Computed values

Compound  Space group  Functional  Result
rhombohedral InAg₃O₂  No. 166  GGA-PBE  crystal density 6.491 g/cm³; mean nearest-neighbor separation 2.139 angstrom; a-axis lattice constant 6.492 angstrom; cell parameter along the c axis 9.892 angstrom; mean bond length between the In site and its 2 nearest neighbours 2.363 angstrom
monoclinic Pt₂SSe₃  No. 11  r²SCAN+D3(BJ)  crystal density 8.894 g/cm³; mean nearest-neighbor separation 2.468 angstrom; a-axis lattice constant 8.241 angstrom; cell parameter along the b axis 3.681 angstrom; cell parameter along the c axis 8.270 angstrom; angle between the a and c axes of the conventional cell 101.1 °
cubic GeNiSi  No. 216  GGA-PBE  crystal density 6.000 g/cm³; mean nearest-neighbor separation 2.429 angstrom; a-axis lattice constant 5.609 angstrom; mean bond length between the Ge site and its 4 nearest neighbours 2.429 angstrom
orthorhombic W₄CoAl₇  No. 44  GGA-PBE  crystal density 9.144 g/cm³; mean nearest-neighbor separation 2.620 angstrom; a-axis lattice constant 3.696 angstrom; cell parameter along the b axis 4.107 angstrom; cell parameter along the c axis 23.52 angstrom; mean bond length between the W site and its 12 nearest neighbours 2.771 angstrom